At the HSE06+D3(BJ) level, OsNO2F6 (No. 65) (at 6 GPa) shows a volume of 11.3 Å³/atom. According to PET-OMAD-S (machine-learned potential), Au7Cu (Fmmm) has a lowest optical phonon at the zone centre (negative if imaginary) of 43.90 cm⁻¹. According to PBEsol+DMFT, B2 NiMn (Pm-3m) (+4.5% uniaxial strain along [001]) has a largest lasting moment of a d shell in the paramagnet of 3.629 μB and a largest instantaneous moment of a d shell of 3.763 μB. At the r²SCAN level, YZr2Rh3 (P4/mmm) shows a resistivity from phonons at 300 K (in the basal plane) of 33.17 μΩ cm, a resistivity from phonons at 300 K (along c) of 39.78 μΩ cm, an electron-phonon coupling constant λ of 0.849 and an electrons' mean free path at 300 K of 3.405 nm. At the r²SCAN level, InAgCd2S4 (No. 8) shows an elastic Debye temperature of 207.9 K. At the r²SCAN level, Na2SiN2 (No. 12) shows a calculated smallest direct gap of 0.627 eV. At the LDA level, Ga2In2SbAs3 (No. 156) shows a volume of 26.3 Å³/atom. At the rVV10 level, RuNa2I6 (No. 148) shows a density of 4.862 g/cm³, a mean distance to the nearest neighbour of 2.841 Å, a lattice constant a of 7.580 Å, a lattice constant c of 18.71 Å and a mean distance from the I site to its first shell of neighbours of 2.755 Å. At the AM05 level, PtAlGe (F-43m) shows a volume of 17.2 Å³/atom. At the GGA-PBEsol level, GaAlMg3S6 (No. 160) shows a volume of 20.7 Å³/atom. According to r2SCAN+rVV10, Ni5Co (No. 123) (remark: doubtful: it includes the strain energy of another functional's geometry) has a formation energy of -0.01 eV/atom. At the LDA level, BiAg3Te4 (No. 12) (remark: doubtful: it includes the strain energy of another functional's geometry) shows a formation energy of -0.01 eV/atom.